harmonic transition-state theory on rev-vdW-DF2 run on conversion of adsorbed CH3NCH and adsorbed oxygen into adsorbed CH3NC and adsorbed OH on Cu(111) (remark: this method missed its lab check on barriers) finished: log10 of the site-normalized forward rate constant in s⁻¹ at unit coverages, 200 °C = 8.1, log10 of the site-normalized forward rate constant in s⁻¹ at unit coverages, 300 °C = 9.1, log10 of the site-normalized forward rate constant in s⁻¹ at unit coverages, 400 °C = 9.8, log10 of the reverse rate constant in s⁻¹ at 300 °C, per site at unit coverages = 3.1